Computed values

## an interstitial O2 molecule in amorphous InGaZnO4, charge 0, as a triplet O2 molecule, with O bonded to In at 2.62 Å, and O bonded to no metal
DFT-r2SCAN results
remark: a learned potential made the glass
O-O bond length: 1.209 Å
highest harmonic wavenumber of the defect's atoms, with the host held: 1550 cm-1
mean Bader charge of that O: -0.06 e